1. sodium chromate(VI) (Cmcm), (0 1 0) facet, no spin: r²SCAN IP 7.1 eV
2. Ag3SbS4(0 1 0) (Pmn21): r2SCAN+rVV10 IP 5.8 eV